We ran DFT (LDA) on As substituting for Si (site 1 of 2) in keatite (SiO2) (space group P43212) (1 in 12) and found that its net spin magnetisation per cell is 1 Bohr magnetons and its maximum spin magnetic moment on a single atom is 0.226 Bohr magnetons. We ran DFT-r2SCAN on a tin dopant on an iodine site (Sn_I) (site 3 of 4) in triclinic KAuI4O12 (space group P1, triclinic) (doped with 8.33% tin) and found that its net spin magnetisation per cell is 1 Bohr magnetons and its maximum spin magnetic moment on a single atom is 0.325 Bohr magnetons. We ran DFT-PBEsol on a manganese dopant on a gold site (Mn_Au) in orthorhombic Rb2AuBi (space group Cmcm, orthorhombic) (substituted fraction x = 1/8) and found that its net spin magnetisation per cell is 4 Bohr magnetons and its maximum spin magnetic moment on a single atom is 3.920 Bohr magnetons. When a neutral hydrogen-site vacancy (V_H) (site 1 of 2) in monoclinic KCuH2 (space group C2/m, monoclinic) (32-site supercell) is calculated with DFT-PBEsol, the net spin magnetisation per cell is 1 Bohr magnetons and the maximum spin magnetic moment on a single atom is 0.028 Bohr magnetons. We ran DFT (LDA) on a manganese dopant on a zirconium site (Mn_Zr) in c-zirconium(IV) nitride (substituted fraction x = 1/12) (remark: doubtful: the moment doesn't fit the electron count, so bands are partly filled on this k-mesh) and found that its net spin magnetisation per cell is 3.23 Bohr magnetons and its maximum spin magnetic moment on a single atom is 3.090 Bohr magnetons. We ran DFT-PBEsol on a neutral zinc antisite on the selenium site (Zn_Se) (site 2 of 3) in triclinic ordered ZnS0.5Se0.5 (space group P1, triclinic) (36-site supercell) (remark: doubtful: the moment doesn't fit the electron count, so bands are partly filled on this k-mesh) and found that its net spin magnetisation per cell is 1.875 Bohr magnetons and its maximum spin magnetic moment on a single atom is 0.212 Bohr magnetons. We ran r2SCAN+D3(BJ) on an iridium dopant on a gallium site (Ir_Ga) (site 2 of 2) in 3R-gallium selenide (substituted fraction x = 1/14) and found that its net spin magnetisation per cell is 2 Bohr magnetons and its maximum spin magnetic moment on a single atom is 0.907 Bohr magnetons. When a phosphorus dopant on an oxygen site (P_O) (3-fold site) in a sheet of PdSeO3 (palladium selenite) (substituted fraction x = 1/18) is calculated with MS1, the net spin magnetisation per cell is 1 Bohr magnetons and the maximum spin magnetic moment on a single atom is 0.347 Bohr magnetons. When Br substituting for Te (next to 1 Bi and 5 Sb) in a sheet of BiSb3Se4Te2 (1 in 4) is calculated with PBEsol+D3(BJ) (remark: doubtful), the net spin magnetisation per cell is 0.306 Bohr magnetons and the maximum spin magnetic moment on a single atom is 0.018 Bohr magnetons. When a copper dopant on a zinc site (Cu_Zn) in tetragonal Rb3ZnH5 (space group I4/mcm, tetragonal) (substituted fraction x = 1/4) is calculated with DFT-PBEsol, the net spin magnetisation per cell is 0.996 Bohr magnetons and the maximum spin magnetic moment on a single atom is 0.297 Bohr magnetons. We ran r2SCAN+rVV10 on a potassium dopant on an yttrium site (K_Y) in fergusonite yttrium niobate (space group C2/c, monoclinic) (substituted fraction x = 1/4) and found that its net spin magnetisation per cell is 2 Bohr magnetons and its maximum spin magnetic moment on a single atom is 0.492 Bohr magnetons. When a neutral arsenic-site vacancy (V_As) in tetragonal KCaAs (space group P4/nmm, tetragonal) (24-site supercell) is calculated with DFT (LDA), the net spin magnetisation per cell is 0.987 Bohr magnetons and the maximum spin magnetic moment on a single atom is 0.066 Bohr magnetons.